First-principles data

Ge5Sn (space group P3m1, trigonal)
functional: GGA-PBEsol
energy of formation: 0.04 eV/atom

P-Cu2S4W
functional: r²SCAN+D3(BJ)
energy of formation: -0.57 eV/atom

BaGe3 (space group R-3m, rhombohedral)
functional: PET-OMAD-S (machine-learned potential)
energy of formation: -0.34 eV/atom

Mo2W (space group Fmmm, orthorhombic)
functional: PET-OMat-S (machine-learned potential)
energy of formation: 0.00 eV/atom

Ta2W2Mo (space group I4mm)
functional: PET-MAD-S 1.6 (machine-learned potential)
energy of formation: -0.10 eV/atom

HfN2Zr (space group P-6m2, hexagonal)
functional: GGA-PBE
energy of formation: -1.71 eV/atom

In2ScAlO6 (space group R3)
functional: GGA-PBE
remark: doubtful: it includes the strain energy of another functional's geometry
energy of formation: -2.35 eV/atom

BaHf2O6Pb (space group P4/mmm, tetragonal)
functional: revPBE
energy of formation: -2.74 eV/atom

γ-O2Te
functional: GGA-PBE
remark: doubtful
energy of formation: -0.91 eV/atom
measured: O2Te (P41212): formation enthalpy -77.75 kcal/mol (298 K)

HfSSe (space group P3m1, trigonal), ultrathin sheet, 1-layer
functional: LDA
energy of formation: -1.47 eV/atom

Zr2SnSiO8 (space group P-1)
functional: r²SCAN
energy of formation: -2.91 eV/atom

S3SeSr4 (space group Pm-3m, cubic)
functional: r²SCAN
energy of formation: -2.43 eV/atom

C3Ge2Si5 (space group Cm, monoclinic)
functional: r²SCAN
energy of formation: 0.16 eV/atom

Al3As8Ga5 (space group Cm, monoclinic)
functional: MACE-MPA-0 (machine-learned potential)
energy of formation: -0.40 eV/atom

Cl6FeSc (space group R3, rhombohedral)
functional: GGA-PBEsol
remark: doubtful: it includes the strain energy of another functional's geometry
energy of formation: -1.47 eV/atom

MoNbSe8W2 (space group Pmm2, orthorhombic)
functional: rVV10
energy of formation: -0.57 eV/atom

Sr3CaPb2Ti2O12 (space group P-4)
functional: GGA-PBE
remark: doubtful: it includes the strain energy of another functional's geometry
energy of formation: -2.44 eV/atom

Al4GaP4Sb (space group Cm, monoclinic)
functional: GGA-PBE
energy of formation: -0.46 eV/atom

cubic spinel Ge3N4
functional: GGA-PBEsol
energy of formation: -0.11 eV/atom
measured: Ge3N4 (phase not stated): formation enthalpy -15.1 kcal/mol (298 K)

rutile-type O2W
functional: BLYP
remark: doubtful: it includes the strain energy of another functional's geometry
energy of formation: -2.00 eV/atom
measured: O2W (P21/c): formation enthalpy -589.5 kJ/mol (298.15 K)

GaHg (space group P213)
functional: GGA-PBE
energy of formation: 0.09 eV/atom

MoO8TiV2 (space group P-1, triclinic)
functional: BLYP
remark: doubtful: it includes the strain energy of another functional's geometry
energy of formation: -2.57 eV/atom

S2Se2SnTi (space group P2/m, monoclinic)
functional: PBE+D3(BJ)
energy of formation: -0.78 eV/atom

Hf5N4Zr (space group Pm, monoclinic)
functional: rSCAN
remark: doubtful: it includes the strain energy of another functional's geometry
energy of formation: -1.70 eV/atom

FNb2O7Sb (space group Amm2, orthorhombic)
functional: GGA-PBE
energy of formation: -2.24 eV/atom

Ga12TeS5Se6 (space group P31m)
functional: PBE+D3(BJ)
energy of formation: -0.60 eV/atom

CoAl6 (space group I4/mmm)
functional: optB88-vdW
remark: doubtful: it includes the strain energy of another functional's geometry
energy of formation: -0.16 eV/atom

MoNbS4 (space group Pmma, orthorhombic), ultrathin sheet, 1-layer
functional: PBE+D3(BJ)
energy of formation: -0.97 eV/atom

AuGaS2 (space group R3m, rhombohedral)
functional: PET-OMat-S (machine-learned potential)
remark: doubtful: it includes the strain energy of another functional's geometry
energy of formation: -0.26 eV/atom

AgClLi3P (space group R3m, rhombohedral)
functional: PET-OMat-S (machine-learned potential)
energy of formation: -0.77 eV/atom

wurtzite AlAs (space group P63mc)
functional: PET-OMAD-S (machine-learned potential)
energy of formation: -0.43 eV/atom
measured: AlAs (F-43m): formation enthalpy -27.8 kcal/mol (298 K)

C2Si3Sn (space group Cm, monoclinic)
functional: RPBE
remark: doubtful: it includes the strain energy of another functional's geometry
energy of formation: 0.56 eV/atom